Simulation summary

HSE06 hybrid DFT gives cubic Zn4Te3O (space group P-43m) (remark: doubtful) a calculated band gap of 0.57 eV.
r2SCAN meta-GGA predicts that RbK2H2F (space group I4/mmm) (-0.75% biaxial strain in the (001) plane) has an a-axis lattice constant of 3.959 Å, a c lattice constant of 16.92 Å, a density of 2.312 g/cm^3, a ⟨dNN⟩ of 2.789 Å, a d_min(K–first shell) of 2.776 Å and a longest K–X distance (X = first-shell neighbor) of 2.812 Å.
DFT-LDA gives Ga2B2As2PSb (space group P2) a lowest optical phonon frequency at Γ (imaginary shown as negative) of 93.26 cm-1.
GGA-PBEsol predicts that monoclinic ordered Pd2In0.5Ga0.5Al2 (space group C2/m) has a lowest optical phonon frequency at Γ (imaginary shown as negative) of 56.68 cm-1.
HSEsol predicts that SrCaGa (space group P4/nmm) has a lowest optical phonon frequency at Γ (imaginary shown as negative) of 66.90 cm-1.
GGA-PBEsol predicts that rhombohedral BaTa2As2O11 (space group R-3m) has a me* of 0.63 m₀.
TASK predicts that Al2S2Se (space group I41md) has a me* of 0.43 m₀.
OFR2 gives tetragonal WCu2In (space group P4/mmm) (fixed WIr2In cell) a calculated band gap of 0.00 eV.
r2SCAN meta-GGA predicts that B2 CaTe (remark: without LO-TO splitting) has a top zone-centre optical mode of 78 cm-1.
optB86b-vdW predicts that cubic Ag3SO4F (space group P-43m) has a V/N of 13.8 Å³/atom.
HSE06 hybrid DFT predicts that tetragonal Ba10CaLa (space group I4/mmm) ((100) in-plane biaxial strain of -2%) has a DOS near EF (about ±0.4 eV) of 1.243 states/eV per atom, a strain energy per atom of 3.173 meV atom⁻¹ and a ⟨σ∥⟩ (tension positive) of -0.397 GPa.
PET-OMAD-S (machine-learned potential) predicts that Li9BiSb2 (space group Immm) has a G_Hill of 21.40 GPa, a Hill Young's modulus EH of 52.22 GPa, a highest zone-center phonon frequency of the computed cell of 397.0 cm-1, a Li3Sb–Li3Bi mixing energy (Fm-3m endmembers as reference) of 1.339 meV atom⁻¹, a ν_VRH of 0.220 and a polycrystalline longitudinal sound velocity of 3.824 km s⁻¹.